Computed values

Crystal, Space group, Case, Method, Result
trigonal SnZrS2Se2, "P3m1, trigonal", -, r2SCAN+D3(BJ), lattice parameter along the a axis 3.735 Å; lattice constant c 12.08 Å; density 4.916 g/cc; mean NN distance 2.616 Å; smallest first-neighbour distance of sulfur 2.564 Å; longest S–X distance (X = first-shell neighbor) 2.596 Å
orthorhombic Cd3MgSe3Te, "Pmm2, orthorhombic", -0.5% biaxial strain parallel to (001), r²SCAN, lattice parameter along the a axis 4.041 Å; unit-cell parameter b 5.722 Å; lattice constant c 8.189 Å; density 6.367 g/cc; mean NN distance 2.811 Å; smallest first-neighbour distance of cadmium 2.828 Å